Simulation summary

GFN1-xTB (tight binding) predicts that AlP (P42/mnm) (+0.5% biaxial strain in the (100) plane) has an energy difference ΔE with respect to the unstrained lattice of 0.336 meV/atom and a mean in-plane stress (negative in compression) of 0.479 GPa.